DFT results

r2SCAN gives RbSr2IrO5 (space group Immm) an unsigned on-site spin magnetic moment (Ir, w/ SOC) of 0.70 μ_B.
r2SCAN predicts that Ru5Si3 (space group Pbam) has an interband ε_2 at 0.5 eV of 87, an interband ε_2 at 0.75 eV of 49, an interband ε_2 at 1 eV of 38, an interband ε_2 at 1.25 eV of 33, an interband ε_2 at 1.5 eV of 30 and an interband ε_2 at 2 eV of 25.
r2SCAN predicts that Zr2CuAg (space group Pmma) has a real part of the dielectric function at 633 nm of 6.0 and an imaginary part of the relative permittivity at 633 nm of 27.
r2SCAN+U shifted to the HSE06 gap predicts that KMgFe(PO4)2 (space group P21/c) has a refractive index nearly perpendicular to (100) at a wavelength of 589 nm of 1.66, a refractive index n_b at 589 nm of 1.69 and a n(589 nm) at 6° from c of 1.71.
r2SCAN+rVV10 predicts that CuPaSn2S5 (space group Cmc21) has a mean Bader basin volume V_Bader of Cu of 13.5 Å3, a mean Bader basin volume V_Bader of Pa of 18.4 Å3, a mean Bader basin volume V_Bader of Sn of 23.9 Å3 and a mean Bader basin volume V_Bader of S of 26.3 Å3.
r2SCAN+rVV10 predicts that In3BiTe (space group P21/m) has an interband ε_2 at 3 eV of 18 and an interband ε_2 at 5 eV of 5.2.
r2SCAN+rVV10 gives CsLiAs (space group C2/m) a distance between the nearest lithium and arsenic atoms of 2.56 angstrom and a distance between the nearest cesium and lithium atoms of 3.22 angstrom.
r2SCAN gives W2CrRh9 (space group P4/mmm) a W 5d electron count per atom (filled states) of 4.7, an occupied W 5d band center relative to the Fermi level of -3.66 eV, a Cr 3d electron count per atom (filled states) of 4.8, an occupied Cr 3d band center relative to the Fermi level of -1.96 eV, a Rh 4d electron count per atom (filled states) of 8.2 and an occupied Rh 4d band center relative to the Fermi level of -3.21 eV.
r2SCAN predicts that LaNi2Cu4 (space group I4/mmm) has a ΔE_f of -0.1 eV atom⁻¹.
HSE06 gives RhF4 (space group Fdd2) a calculated smallest direct band-gap energy E_g,dir of 2.08 eV.
HSE06 gives FeAl2O4 (space group I41/amd) a calculated smallest direct band-gap energy E_g,dir of 3.72 eV.
r2SCAN+rVV10 predicts that TlGa2UBr8 (space group P2/m) has a calculated band-gap energy of 0.3 eV.
r2SCAN gives LaNiAl3 (space group I4mm) a hyperbolic bandwidth of 0.00 eV and an average interband ε₂ between 800 and 2500 nm of 31.
r2SCAN gives Ti3PtN (space group Imma) a small-sphere absorption in water over the 400–700 nm range of 13 μm²/μm³ and a small-sphere absorption in water over the 700–1350 nm range of 4.9 μm²/μm³.
HSE06 gives Na5AuP2 (space group P63/mmc) a calculated smallest direct band-gap energy E_g,dir of 1.22 eV, a calculated band gap in the presence of spin-orbit coupling of 0.94 eV and a calculated direct gap E_g,dir with spin-orbit coupling included of 1.20 eV.
r2SCAN gives Rb2UTa3O12 (space group R-3m) a cell volume per atom of 17 Å³/atom.
r2SCAN+U gives TiV3(PO4)6 (space group R3) a conduction-band density-of-states effective mass of 7.1 m_0, an effective density of states at the conduction band edge at 300 K of 4.7e+20 cm^-3, an energy distance to the next-lowest conduction band with the same spin orientation of 0.01 eV, an energy distance to the bottom of the conduction band of opposite spin of 0.08 eV, a hole DOS effective mass of 14 m_0 and a valence-band effective DOS at 300 K of 1.4e+21 cm^-3.
r2SCAN gives CaMgPtSn (space group Cmc21) a resistivity–mean free path product along the worst axis of 25.0 ×10⁻¹⁶ Ω m².
r2SCAN predicts that ZrTiZn4 (space group F-43m) has a d ln M/d ln V of 0.33 and an incompressibility K of 115 GPa.
r2SCAN predicts that La4Ir7Ge6 (space group Im-3m) has a cell volume per atom of 19 Å³/atom.
r2SCAN gives MgHf2Ir2 (space group P4/mbm) a mean Bader basin volume V_Bader of Mg of 7.7 Å3, a mean Bader basin volume V_Bader of Hf of 13.6 Å3 and a mean Bader basin volume V_Bader of Ir of 29.1 Å3.
r2SCAN+rVV10 shifted to the HSE06 gap gives BaAgCdCl6 (space group C2) a long-wavelength limit of the optical refractive index n_∞ of 1.90, a high-frequency dielectric constant ε_∞ of 3.59, an index of refraction n for 589 nm light of 1.93, a double refraction at long wavelengths of 0.230, a birefringence (λ = 589 nm) of 0.376 and a direct absorption onset at α = 1 μm⁻¹ of 1.70 eV.
r2SCAN+rVV10 gives Ag2HgGeTeS3 (space group Cm) a Ge 4p electron count per atom (filled states) of 2.2, a Te 5s electron count per atom (filled states) of 1.8, a centre of gravity of the occupied Te 5s states with respect to the top of the valence band of -11.33 eV, a Te 5p electron count per atom (filled states) of 4.5, a centre of gravity of the occupied Te 5p states with respect to the top of the valence band of -2.67 eV and a S 3p electron count per atom (filled states) of 4.8.
r2SCAN predicts that AgScF4 (space group P21/c) has a mean Bader basin volume V_Bader of Ag of 20.4 Å3, a mean Bader basin volume V_Bader of Sc of 8.1 Å3 and a mean Bader basin volume V_Bader of F of 14.3 Å3.
r2SCAN+rVV10 shifted to the HSE06 gap predicts that C13H13N5O (space group P-1) has a n(589 nm) at 50° from c of 1.71, a n(589 nm) at 40° from the a axis of 1.91 and a n(589 nm) at 42° from c of 2.01.
r2SCAN+rVV10 gives C12H10O4 (space group P-1) a calculated band-gap energy of 2.4 eV.
r2SCAN gives La4Ni2N (space group C2/m) a bulk elastic modulus of 52 GPa.
r2SCAN+rVV10 predicts that Rb2SiS4 (space group C2/m) has a distance between the nearest silicon and sulfur atoms of 2.06 angstrom, a S–S nearest-neighbor distance of 2.10 angstrom and a distance between the nearest rubidium and sulfur atoms of 3.29 angstrom.
r2SCAN predicts that Ca3Pt7Ga2 (space group R-3m) has a DOS(E_F) (with SOC) of 0.35 per eV per atom.
r2SCAN gives Zr2CSb (space group P63/mmc) a plasma energy of 4.84 eV, a root mean square (RMS) electron velocity on the Fermi surface of 5.75 ×10⁵ m/s, a ρ_0 × λ of 12.5 ×10⁻¹⁶ Ω m², a lowest plasma frequency ω_p of 4.00 eV, an ω_p,max of 5.21 eV and a resistivity × MFP along the best axis of 10.8 ×10⁻¹⁶ Ω m².
r2SCAN gives AgSbAsO6 (space group C2/c) an As 4s electron count per atom (filled states) of 0.7, a centre of gravity of the occupied As 4s states with respect to the top of the valence band of -10.07 eV, an As 4p electron count per atom (filled states) of 1.2, a centre of gravity of the occupied As 4p states with respect to the top of the valence band of -5.94 eV, an O 2p electron count per atom (filled states) of 5.0 and a centre of gravity of the occupied O 2p states with respect to the top of the valence band of -3.23 eV.
r2SCAN predicts that V2Cr2Al (space group R-3m) (remark: With all its spins parallel, the crystal lies 56 meV per spin above this order in r2SCAN, which is far less than in the model. So its spins don't follow the model, and none of these values can be relied on) has a mean V spin magnetic moment including the spin polarization it induces of 1.59 μ_B and a mean Cr spin magnetic moment including the spin polarization it induces of 2.25 μ_B.